1. La9ScSn2 intermetallic [#123]: DFT-HSE06 density of electronic states g(E) within roughly 0.4 eV on either side of the Fermi level 0.992 states/eV per atom
2. YNiZn4 [P-6m2], Ga substituting for Zn (8-fold site), 12.5% Ga: r2SCAN+rVV10 density of electronic states g(E) within roughly 0.4 eV on either side of the Fermi level 0.460 states/eV per atom
3. CoPd8 intermetallic [#139]: r2SCAN-L density of electronic states g(E) within roughly 0.4 eV on either side of the Fermi level 1.165 states/eV per atom, spin polarization near the Fermi level -29.16 %, highest spin moment of any atom 2.184 μ_B
4. SrMn2Ge2 [Fmmm]: AM05 (remark: doubtful: it relaxed to a cell whose proportions differ from the given one's by over 8%) density of electronic states g(E) within roughly 0.4 eV on either side of the Fermi level 0.618 states/eV per atom, spin polarization near the Fermi level -33.64 %, highest spin moment of any atom 2.181 μ_B
5. Au5Cu7 [C2/m]: DFT-PBEsol density of electronic states g(E) within roughly 0.4 eV on either side of the Fermi level 0.290 states/eV per atom
6. Cu2ZnSnO4 (copper zinc tin oxide) [#25], aluminum replacing zinc (AlZn), 1 in 4: DFT-r2SCAN density of electronic states g(E) within roughly 0.4 eV on either side of the Fermi level 0.133 states/eV per atom, spin polarization near the Fermi level -55.52 %, net spin magnetic moment per cell 3.003 μ_B, highest spin moment of any atom 0.628 μ_B
7. V3Cr4 intermetallic [#160], manganese replacing vanadium (Mn_V) (site 1 of 3), 1 in 12: DFT-r2SCAN density of electronic states g(E) within roughly 0.4 eV on either side of the Fermi level 0.716 states/eV per atom
8. Zr3Ti3GaSb2 [P-62m], neutral Ti-on-Sb antisite, 27-atom cell: DFT (LDA) density of electronic states g(E) within roughly 0.4 eV on either side of the Fermi level 0.874 states/eV per atom
9. MgZr2In intermetallic [#123]: DFT-HSE06 density of electronic states g(E) within roughly 0.4 eV on either side of the Fermi level 0.669 states/eV per atom
10. Y2TaPt9 [P4/mmm]: DFT-HSE06 density of electronic states g(E) within roughly 0.4 eV on either side of the Fermi level 0.287 states/eV per atom
11. Y5Ga2Sn [Fmmm], neutral Y vacancy (3-fold site), 32-atom cell: DFT-PBEsol (remark: doubtful: it relaxed to a cell whose proportions differ from the given one's by over 8%) density of electronic states g(E) within roughly 0.4 eV on either side of the Fermi level 0.962 states/eV per atom
12. Ta2W4CN5 [#156], neutral missing nitrogen atom (VN) (site 5 of 5), 48-atom cell: optB88-vdW density of electronic states g(E) within roughly 0.4 eV on either side of the Fermi level 0.391 states/eV per atom
13. Sc2MnPt9 intermetallic [#123], neutral missing platinum atom (VPt) (site 4 of 4), 24-atom cell: DFT-r2SCAN density of electronic states g(E) within roughly 0.4 eV on either side of the Fermi level 0.653 states/eV per atom, spin polarization near the Fermi level 7.57 %, net spin magnetic moment per cell 8.819 μ_B, highest spin moment of any atom 4.256 μ_B
14. LaFe5Al7 intermetallic [#5], gold replacing iron (AuFe) (next to 7 Al and 3 Fe), 1 in 10: DFT-PBEsol density of electronic states g(E) within roughly 0.4 eV on either side of the Fermi level 0.663 states/eV per atom, spin polarization near the Fermi level -18.44 %, net spin magnetic moment per cell 14.52 μ_B, highest spin moment of any atom 2.146 μ_B
15. Hf2NbZr3GeSi2 [#38]: AM05 density of electronic states g(E) within roughly 0.4 eV on either side of the Fermi level 0.498 states/eV per atom
16. CrGeO4 [#109]: DFT-PBEsol density of electronic states g(E) within roughly 0.4 eV on either side of the Fermi level 0.212 states/eV per atom, spin polarization near the Fermi level 99.66 %, Hill-averaged shear modulus GH 129.4 GPa, E_VRH 330.6 GPa, C11 500.5 GPa, C12 33.19 GPa
17. Ba2CuPoO6 [#225], phosphorus replacing polonium (PPo), 1 in 4: DFT-PBEsol density of electronic states g(E) within roughly 0.4 eV on either side of the Fermi level 0.486 states/eV per atom
18. ZrCoZn4 intermetallic [#51]: DFT-r2SCAN density of electronic states g(E) within roughly 0.4 eV on either side of the Fermi level 0.462 states/eV per atom
19. W2Ru3Co3 intermetallic [#187], neutral missing tungsten atom (VW) (site 1 of 2), 24-atom cell: mBEEF density of electronic states g(E) within roughly 0.4 eV on either side of the Fermi level 0.856 states/eV per atom, spin polarization near the Fermi level -20.45 %, net spin magnetic moment per cell 13.54 μ_B, highest spin moment of any atom 1.658 μ_B
20. CaSc2Zr3N6 (calcium scandium zirconium nitride) [#2]: vdW-DF3-opt2 density of electronic states g(E) within roughly 0.4 eV on either side of the Fermi level 0.206 states/eV per atom
21. Hf2Ir5Pt intermetallic [#55]: vdW-DF-cx density of electronic states g(E) within roughly 0.4 eV on either side of the Fermi level 0.603 states/eV per atom
22. Sc3Cu4Si2 (scandium copper silicide) [#189]: DFT-HSE06 density of electronic states g(E) within roughly 0.4 eV on either side of the Fermi level 0.380 states/eV per atom
23. ScSe [P63/mmc]: optB88-vdW density of electronic states g(E) within roughly 0.4 eV on either side of the Fermi level 0.535 states/eV per atom
24. TiMoSe2Te2 [#156]: r2SCAN+rVV10 density of electronic states g(E) within roughly 0.4 eV on either side of the Fermi level 0.311 states/eV per atom
25. Sn2GeTeSe3 [#8]: DFT-r2SCAN density of electronic states g(E) within roughly 0.4 eV on either side of the Fermi level 0.330 states/eV per atom, highest zone-center phonon frequency of the computed cell 191.7 cm-1, mixing enthalpy with respect to C2/m Sn2GeTe4 and C2/m Sn2GeSe4 11.42 meV atom⁻¹
26. UCu2As2 (uranium copper arsenide) [#164]: DFT-HSE06 density of electronic states g(E) within roughly 0.4 eV on either side of the Fermi level 0.161 states/eV per atom, spin polarization near the Fermi level 94.07 %, highest spin moment of any atom 1.897 μ_B
27. Zr5FeSb3 [P63/mcm], Mn substituting for Fe, 1 in 4: DFT-PBEsol density of electronic states g(E) within roughly 0.4 eV on either side of the Fermi level 0.731 states/eV per atom, spin polarization near the Fermi level -3.65 %, net spin magnetic moment per cell 4.383 μ_B, highest spin moment of any atom 1.378 μ_B
28. Y2ScHf3Ir6 intermetallic [#71]: DFT-HSE06 density of electronic states g(E) within roughly 0.4 eV on either side of the Fermi level 0.381 states/eV per atom, mixing enthalpy with respect to I4/mmm ScHfIr2 and I4/mmm YHfIr2 2.112 meV atom⁻¹
29. Fe6CoPt2Ni intermetallic [#99]: OFR2 density of electronic states g(E) within roughly 0.4 eV on either side of the Fermi level 0.763 states/eV per atom, spin polarization near the Fermi level -44.68 %, highest spin moment of any atom 3.001 μ_B
30. Mo3Se3I [#148]: DFT-HSE06 density of electronic states g(E) within roughly 0.4 eV on either side of the Fermi level 0.402 states/eV per atom
31. SrIrSi3 [Fmm2]: DFT-r2SCAN density of electronic states g(E) within roughly 0.4 eV on either side of the Fermi level 0.361 states/eV per atom
32. Ru6CoAg intermetallic [#123]: HSE12s density of electronic states g(E) within roughly 0.4 eV on either side of the Fermi level 0.839 states/eV per atom